DFT results

Crystal, Space group, Theory, Remark, Result
K2LiTaO4, I-4, r²SCAN, -, energy of formation -2.5 eV/atom
χ-phase Ti5Re24, -, r²SCAN, -, nearest neighbours (Re–Re) 2.48 Å; nearest neighbours (Ti–Re) 2.70 Å
Y2Ni12As7, #174, r²SCAN, -, "electrons per atom (filled shells, Y 4d) 2.4; band centre from the Fermi level (filled shells, Y 4d) -3.26 eV; electrons per atom (filled shells, Ni 3d) 8.9; band centre from the Fermi level (filled shells, Ni 3d) -2.12 eV; electrons per atom (filled shells, As 4s) 1.6; band centre from the Fermi level (filled shells, As 4s) -12.63 eV"
YMg6Zn6, #71, r²SCAN, "metallic, and in good metals electrons carry most of the heat", bulk over shear modulus 1.31; longitudinal sound speed 5.32 km/s; transverse sound speed 3.27 km/s; mean sound speed 3.61 km/s; Debye temperature 408 K; minimum lattice thermal conductivity 0.95 W/(m K)
CaMg2Ag2Sn2, #166, r²SCAN, -, states at Fermi level with spin-orbit coupling 0.21 per eV per atom
BiSF, #186, r²SCAN, -, elastic constant (C11) 108 GPa; elastic constant (C12) 44.2 GPa; elastic constant (C13) 38.5 GPa; elastic constant (C33) 42.8 GPa; elastic constant (C44) 11.0 GPa
Ca2YbTaO6, #7, r²SCAN, -, magnetisation 0.090 T
Ba2RhIrSi2, P-4m2, r2SCAN+rVV10, -, field gradient's asymmetry (Ba) 0.07; field gradient Vzz (Rh) 2.15 ×10²¹ V/m²; field gradient's asymmetry (Rh) 0.00; field gradient Vzz (Si) 0.52 ×10²¹ V/m²